Task: estimate the PBE0-D3(BJ)/SMD//B3LYP-D4 result for Si-H scission by HF (aq., Si(GeH<sub>3</sub>)<sub>3</sub>-H cluster for SiGe) (3 further explicit waters, etchant at 1 mol/L, associative path) (remark: this method missed its lab check).
Answer: Gibbs energy barrier at 25 °C (largest rise from the reactants or any minimum reached first) 84.9 kJ/mol and log10 of the Eyring rate per bond in s⁻¹ (25 °C, 1 mol/L of etchant) -2.1

Q: What does LC-ωPBE-D3(BJ)/SMD//B3LYP-D4 give for the wet-etch step in which aqueous F⁻ breaks the Si-O bond of the SiO<sub>2</sub> cluster model Si(OSiH<sub>3</sub>)(OH)<sub>2</sub>-OH (3 further explicit waters, etchant at 1 mol/L, associative path) (remark: this method missed its lab check)?
A: The Gibbs energy barrier at 25 °C (largest rise from the reactants or any minimum reached first) is 87.4 kJ/mol and the log10 of the Eyring rate per bond in s⁻¹ (25 °C, 1 mol/L of etchant) is -2.5.

Task: estimate the ωB97M-V/SMD//B3LYP-D4 result for the aqueous cleavage of the Si-O bond of Si(CH3)(OH)2-OSiH3 (a cluster model of a low-k organosilicate) by HF with acetic acid (3 further explicit waters, etchant at 1 mol/L, its parts already together, associative path) (remark: this method missed its lab check).
Answer: Gibbs energy barrier at 25 °C (largest rise from the reactants or any minimum reached first) 59.0 kJ/mol and log10 of the Eyring rate per bond in s⁻¹ (25 °C, 1 mol/L of preassociated etchant) 2.5

Q: What does PBE0-D3(BJ)/SMD//B3LYP-D4 give for aqueous Hf-O scission with HCl as the etching species (Hf(OH)<sub>2</sub>F-OHf(OH)<sub>3</sub> cluster for HfO<sub>2</sub>) (3 further explicit waters, etchant at 1 mol/L, its parts already together, a path on which the metal first binds the new group) (remark: this method missed its lab check; the metal has fewer neighbors than in many solids, so may react far more easily than its film; the metal may hold too few waters; ωB97M-V's barriers on metals are below measured ones; forms with a further bridge, which can be much lower, were left out)?
A: The Gibbs energy barrier at 25 °C (largest rise from the reactants or any minimum reached first) is 49.9 kJ/mol and the log10 of the Eyring rate per bond in s⁻¹ (25 °C, 1 mol/L of preassociated etchant) is 4.0.

Q: What does PBE0-D3(BJ)/SMD//B3LYP-D4 give for HF-mediated Si–N bond breaking with H<sub>3</sub>O⁺ participation in the Si(NH<sub>2</sub>)<sub>3</sub>-NHSi(NH<sub>2</sub>)<sub>3</sub> cluster model of SiN_x in aqueous media (3 further explicit waters, etchant at 1 mol/L, its parts already together, an alternative to the lowest path found, associative path) (remark: this method missed its lab check; ωB97M-V's Si-N barriers are far below those from measured etch rates)?
A: The Gibbs energy barrier at 25 °C (largest rise from the reactants or any minimum reached first) is 58.9 kJ/mol.

Q: What does LC-ωPBE-D3(BJ)/SMD//B3LYP-D4 give for the aqueous cleavage of the Si-O bond of SiF3-OSiH3 (a cluster model of SiO2) by HF2⁻ with NH4⁺ (3 further explicit waters, etchant at 1 mol/L, its parts already together, an alternative to the lowest path found, associative path) (remark: this method missed its lab check)?
A: The Gibbs energy barrier at 25 °C (largest rise from the reactants or any minimum reached first) is 28.6 kJ/mol.

Task: estimate the PBE0-D3(BJ)/SMD//B3LYP-D4 result for silicon–bromine bond cleavage by HF in aqueous media on a halogen-etched silicon surface modeled as a Si(SiH<sub>3</sub>)<sub>3</sub>–Br cluster (2 further explicit waters, etchant at 1 mol/L, associative path) (remark: this method missed its lab check).
Answer: Gibbs energy barrier at 25 °C (largest rise from the reactants or any minimum reached first) 54.9 kJ/mol and log10 of the Eyring rate per bond in s⁻¹ (25 °C, 1 mol/L of etchant) 3.2

Task: estimate the r2SCAN-D4/SMD//B3LYP-D4 result for the Si(OH)<sub>3</sub>-OB(OH)<sub>2</sub> + HF<sub>2</sub>⁻ reaction in water (Si–O cleavage, borosilicate glass cluster model) (3 further explicit waters, etchant at 1 mol/L, an alternative to the lowest path found, associative path) (remark: this method missed its lab check).
Answer: Gibbs energy barrier at 25 °C (largest rise from the reactants or any minimum reached first) 32.0 kJ/mol

Task: estimate the ωB97M-V/SMD//B3LYP-D4 result for the aqueous cleavage of the Ga-O bond of Ga(OH)2(H2O)-OSn(OH)3 (a cluster model of an oxide of In, Ga, Zn or Sn, such as IGZO or ITO) by OH⁻ (3 further explicit waters, etchant at 1 mol/L, hydrolysis) (remark: this method missed its lab check; the metal has fewer neighbors than in many solids, so may react far more easily than its film; the metal may hold too few waters; ωB97M-V's barriers on metals are below measured ones; forms with a further bridge, which can be much lower, were left out).
Answer: Gibbs energy barrier at 25 °C (largest rise from the reactants or any minimum reached first) 22.2 kJ/mol and log10 of the Eyring rate per bond in s⁻¹ (25 °C, 1 mol/L of etchant) 8.9

Q: What does PBE0-D3(BJ)/SMD//B3LYP-D4 give for Ga-O bond breaking by H2O, with assistance from NH<sub>3</sub>, in the water-solvated Ga(OH)<sub>2</sub>(H<sub>2</sub>O)-OGa(OH)<sub>2</sub>(H<sub>2</sub>O) cluster model of Ga<sub>2</sub>O<sub>3</sub> (3 further explicit waters, etchant at 1 mol/L, hydrolysis) (remark: this method missed its lab check; the metal has fewer neighbors than in many solids, so may react far more easily than its film; the metal may hold too few waters; ωB97M-V's barriers on metals are below measured ones; forms with a further bridge, which can be much lower, were left out)?
A: The Gibbs energy barrier at 25 °C (largest rise from the reactants or any minimum reached first) is 33.7 kJ/mol and the log10 of the Eyring rate per bond in s⁻¹ (25 °C, 1 mol/L of etchant) is 6.9.

Q: What does ωB97M-V/C-PCM//B3LYP-D4 give for the Si–Cl bond-breaking reaction of Si(SiH<sub>3</sub>)<sub>3</sub>–Cl, a cluster model for Si following halogen-based etching, with OH⁻(aq) (3 further explicit waters, etchant at 1 mol/L, direct path with no adduct) (remark: this method missed its lab check; rough, as its top isn't a saddle)?
A: The Gibbs energy barrier at 25 °C (largest rise from the reactants or any minimum reached first) is 42.9 kJ/mol and the log10 of the Eyring rate per bond in s⁻¹ (25 °C, 1 mol/L of etchant) is 5.3.

Q: What does PBE0-D3(BJ)/SMD//B3LYP-D4 give for the cleavage of the Si–Sn bond by aqueous HF<sub>2</sub>⁻ in the SiH<sub>3</sub>-SnH<sub>3</sub> cluster model of SiGeSn (3 further explicit waters, etchant at 1 mol/L, associative path) (remark: this method missed its lab check)?
A: The Gibbs energy barrier at 25 °C (largest rise from the reactants or any minimum reached first) is 60.6 kJ/mol and the log10 of the Eyring rate per bond in s⁻¹ (25 °C, 1 mol/L of etchant) is 2.2.

Task: estimate the LC-ωPBE-D3(BJ)/SMD//B3LYP-D4 result for the aqueous cleavage of the Si-O bond of Si(OSiH3)2(SiH3)-OSiH3 (a cluster model of silicon's native oxide) by F⁻ (3 further explicit waters, etchant at 1 mol/L, associative path) (remark: this method missed its lab check).
Answer: Gibbs energy barrier at 25 °C (largest rise from the reactants or any minimum reached first) 79.2 kJ/mol and log10 of the Eyring rate per bond in s⁻¹ (25 °C, 1 mol/L of etchant) -1.1

Q: What does DLPNO-CCSD(T)/CBS//B3LYP-D4 plus ωB97M-V/SMD solvation give for breaking of the Si–O bond in the SiO<sub>2</sub> model compound Si(OH)<sub>3</sub>-OSiH<sub>3</sub> by the HO<sub>2</sub>⁻ ion (its O–O bond remaining unbroken) under aqueous conditions (3 further explicit waters, etchant at 1 mol/L, associative path) (remark: this method missed its lab check)?
A: The Gibbs energy barrier at 25 °C (largest rise from the reactants or any minimum reached first) is 68.2 kJ/mol and the log10 of the Eyring rate per bond in s⁻¹ (25 °C, 1 mol/L of etchant) is 0.8.

Task: estimate the PBE0-D3(BJ)/SMD//B3LYP-D4 result for hydrolysis of the Si–O bond in the SiO<sub>2</sub> cluster model SiF<sub>3</sub>-OSi(OH)<sub>2</sub>F by H2O in aqueous solution (3 further explicit waters, in pure water, associative path) (remark: this method missed its lab check).
Answer: Gibbs energy barrier at 25 °C (largest rise from the reactants or any minimum reached first) 25.3 kJ/mol and log10 of the Eyring rate per bond in s⁻¹ (25 °C, in pure water) 8.4

Q: What does ωB97M-V/SMD//B3LYP-D4 give for the aqueous cleavage of the Si-Ge bond of Si(OSiH3)(GeH3)2-GeH3 (a cluster model of SiGe under its native oxide) by water (3 further explicit waters, in pure water, an alternative to the lowest path found, associative path) (remark: this method missed its lab check; ωB97M-V's barriers for Ge and SiGe are far above those from measured etch rates)?
A: The Gibbs energy barrier at 25 °C (largest rise from the reactants or any minimum reached first) is 94.2 kJ/mol.

Task: estimate the r2SCAN-D4/SMD//B3LYP-D4 result for the aqueous cleavage of the Sn-O bond of Sn(CH3)(OH)2-OSn(OH)2CH3 (a cluster model of a tin-oxo resist) by two HF (3 further explicit waters, etchant at 1 mol/L, its parts already together, an alternative to the lowest path found, a path on which the metal first binds the new group) (remark: this method missed its lab check; rough, as a constrained structure stands in for a saddle; the metal has fewer neighbors than in many solids, so may react far more easily than its film; the metal may hold too few waters; ωB97M-V's barriers on metals are below measured ones; forms with a further bridge, which can be much lower, were left out).
Answer: Gibbs energy barrier at 25 °C (largest rise from the reactants or any minimum reached first) 42.3 kJ/mol

Q: What does ωB97M-V/C-PCM//B3LYP-D4 give for the aqueous cleavage of the Si-O bond of SiF2-O in the ring SiF2O(SiH2O) (a cluster model of strained SiO2) by F⁻ (3 further explicit waters, etchant at 1 mol/L, an alternative to the lowest path found, associative path) (remark: this method missed its lab check; rough, as a constrained structure stands in for a saddle)?
A: The Gibbs energy barrier at 25 °C (largest rise from the reactants or any minimum reached first) is 57.7 kJ/mol.

Task: estimate the r2SCAN-D4/SMD//B3LYP-D4 result for the cleavage of the Si–N bond by aqueous OH⁻ in the Si(OH)<sub>3</sub>-N(CH<sub>3</sub>)<sub>2</sub> cluster model of SiCN (3 further explicit waters, etchant at 1 mol/L, associative path) (remark: this method missed its lab check; ωB97M-V's Si-N barriers are far below those from measured etch rates).
Answer: Gibbs energy barrier at 25 °C (largest rise from the reactants or any minimum reached first) 46.5 kJ/mol and log10 of the Eyring rate per bond in s⁻¹ (25 °C, 1 mol/L of etchant) 4.6

Q: What does DLPNO-CCSD(T)/CBS//B3LYP-D4 plus ωB97M-V/SMD solvation give for HF<sub>2</sub>⁻ attack in water that cleaves the Ge–O bond of Ge(OH)<sub>3</sub>-OSiH<sub>3</sub> (a molecular model of SiGe oxide) (3 further explicit waters, etchant at 1 mol/L, an alternative to the lowest path found, associative path) (remark: this method missed its lab check; the vibrations don't confirm a saddle)?
A: The Gibbs energy barrier at 25 °C (largest rise from the reactants or any minimum reached first) is 44.4 kJ/mol.

Q: What does ωB97M-V/SMD//B3LYP-D4 give for the aqueous cleavage of the Si-N bond of Si(NH2)-NH at a corner of the cage Si4(NH)6, whose other corners bear H (a cluster model of silicon nitride) by water (3 further explicit waters, in pure water, associative path) (remark: this method missed its lab check; ωB97M-V's Si-N barriers are far below those from measured etch rates)?
A: The Gibbs energy barrier at 25 °C (largest rise from the reactants or any minimum reached first) is 78.0 kJ/mol and the log10 of the Eyring rate per bond in s⁻¹ (25 °C, in pure water) is -0.9.

Task: estimate the LC-ωPBE-D3(BJ)/SMD//B3LYP-D4 result for Si–C bond oxidation by H<sub>2</sub>O<sub>2</sub> in aqueous solution for the Si(OH)<sub>3</sub>-CH<sub>3</sub> cluster model of low-k organosilicate glass (3 further explicit waters, etchant at 1 mol/L, multistep oxidation) (remark: this method missed its lab check).
Answer: Gibbs energy barrier at 25 °C (largest rise from the reactants or any minimum reached first) 199.8 kJ/mol and log10 of the Eyring rate per bond in s⁻¹ (25 °C, 1 mol/L of etchant) -22.2

Task: estimate the ωB97M-V/SMD//B3LYP-D4 result for the rupture of the Si–N linkage upon HF<sub>2</sub>⁻ attack on Si(NH<sub>2</sub>)<sub>2</sub>(OH)–N(SiH<sub>3</sub>)<sub>2</sub> (a molecular model of silicon nitride) in aqueous media (3 further explicit waters, etchant at 1 mol/L, associative path) (remark: this method missed its lab check; probably overstates the barrier, as another protonated group would leave first; ωB97M-V's Si-N barriers are far below those from measured etch rates).
Answer: Gibbs energy barrier at 25 °C (largest rise from the reactants or any minimum reached first) 61.4 kJ/mol, log10 of the Eyring rate per bond in s⁻¹ (25 °C, 1 mol/L of etchant) 2.0 and log10 of the second-order Eyring rate constant per bond in L mol⁻¹ s⁻¹ (25 °C, dilute limit) 5.0

Task: estimate the ωB97M-V/SMD//B3LYP-D4 result for the aqueous cleavage of the Si-F bond of Si(OH)3-F by H3PO4 (3 further explicit waters, etchant at 1 mol/L, an alternative to the lowest path found, associative path) (remark: this method missed its lab check).
Answer: Gibbs energy barrier at 25 °C (largest rise from the reactants or any minimum reached first) 77.9 kJ/mol

Q: What does ωB97M-V/SMD//B3LYP-D4 give for the aqueous cleavage of the Si-N bond of Si(NH2)3-NHCH3 (a cluster model of SiCN) by F⁻ (3 further explicit waters, etchant at 1 mol/L, associative path) (remark: this method missed its lab check; ωB97M-V's Si-N barriers are far below those from measured etch rates)?
A: The Gibbs energy barrier at 25 °C (largest rise from the reactants or any minimum reached first) is 73.7 kJ/mol, the log10 of the Eyring rate per bond in s⁻¹ (25 °C, 1 mol/L of etchant) is -0.1 and the log10 of the second-order Eyring rate constant per bond in L mol⁻¹ s⁻¹ (25 °C, dilute limit) is -0.1.

Task: estimate the DLPNO-CCSD(T)/CBS//B3LYP-D4 plus ωB97M-V/SMD solvation result for hydrolysis of the Si–O bond in the SiO<sub>2</sub> cluster model Si(OH)<sub>2</sub>F-OSi(OH)<sub>3</sub> by H2O in aqueous solution (3 further explicit waters, in pure water, an alternative to the lowest path found, associative path) (remark: this method missed its lab check).
Answer: Gibbs energy barrier at 25 °C (largest rise from the reactants or any minimum reached first) 67.9 kJ/mol

Task: estimate the ωB97M-V/C-PCM//B3LYP-D4 result for the aqueous wet-etch step in which water breaks the Ge-H bond of the germanium model cluster GeH(GeH<sub>3</sub>)<sub>2</sub>-H (1 further explicit water, in pure water, direct path with no adduct) (remark: this method missed its lab check; ωB97M-V's barriers for Ge and SiGe are far above those from measured etch rates).
Answer: Gibbs energy barrier at 25 °C (largest rise from the reactants or any minimum reached first) 214.6 kJ/mol and log10 of the Eyring rate per bond in s⁻¹ (25 °C, in pure water) -24.8

Q: What does PBE0-D3(BJ)/SMD//B3LYP-D4 give for the cleavage of the Ge–Si bond by aqueous OH⁻ in the Ge(SiH<sub>3</sub>)(OH)<sub>2</sub>-SiH<sub>3</sub> cluster model of SiGe (3 further explicit waters, etchant at 1 mol/L, associative path) (remark: this method missed its lab check; ωB97M-V's barriers for Ge and SiGe are far above those from measured etch rates)?
A: The Gibbs energy barrier at 25 °C (largest rise from the reactants or any minimum reached first) is 74.6 kJ/mol and the log10 of the Eyring rate per bond in s⁻¹ (25 °C, 1 mol/L of etchant) is -0.3.

Q: What does DLPNO-CCSD(T)/CBS//B3LYP-D4 plus ωB97M-V/SMD solvation give for Si–N scission by HF<sub>2</sub>⁻(aq) in SiH<sub>3</sub>-NHSiH<sub>3</sub> (H-rich nitride/polysilazane cluster model) (3 further explicit waters, etchant at 1 mol/L, associative path) (remark: this method missed its lab check; ωB97M-V's Si-N barriers are far below those from measured etch rates)?
A: The Gibbs energy barrier at 25 °C (largest rise from the reactants or any minimum reached first) is 50.0 kJ/mol and the log10 of the Eyring rate per bond in s⁻¹ (25 °C, 1 mol/L of etchant) is 4.0.

Q: What does ωB97M-V/SMD//B3LYP-D4 give for the reaction in which aqueous acid, as H<sub>3</sub>O⁺, hydrolyzes the Ge–N bond of a Ge(OH)<sub>3</sub>-NHGe(OH)<sub>3</sub> cluster mimicking an oxidized germanium nitride surface (3 further explicit waters, etchant at 1 mol/L, associative path) (remark: this method missed its lab check; a lower path may exist)?
A: The Gibbs energy barrier at 25 °C (largest rise from the reactants or any minimum reached first) is 39.0 kJ/mol, the log10 of the Eyring rate per bond in s⁻¹ (25 °C, 1 mol/L of etchant) is 6.0 and the log10 of the second-order Eyring rate constant per bond in L mol⁻¹ s⁻¹ (25 °C, dilute limit) is 6.0.

Q: What does LC-ωPBE-D3(BJ)/SMD//B3LYP-D4 give for aqueous Si-O scission with HF as the etching species (Si(OSiH<sub>3</sub>)(OH)<sub>2</sub>-OH cluster for SiO<sub>2</sub>) (3 further explicit waters, etchant at 1 mol/L, an alternative to the lowest path found, associative path) (remark: this method missed its lab check)?
A: The Gibbs energy barrier at 25 °C (largest rise from the reactants or any minimum reached first) is 66.7 kJ/mol.

Task: estimate the LC-ωPBE-D3(BJ)/SMD//B3LYP-D4 result for the aqueous cleavage of the Si-C bond of Si(CH2SiH3)(OH)2-CH2SiH3 (a cluster model of SiC or SiCO) by water (helped by H2PO4⁻) (3 further explicit waters, etchant at 1 mol/L, dissociative path) (remark: this method missed its lab check).
Answer: Gibbs energy barrier at 25 °C (largest rise from the reactants or any minimum reached first) 150.8 kJ/mol and log10 of the Eyring rate per bond in s⁻¹ (25 °C, 1 mol/L of etchant) -13.6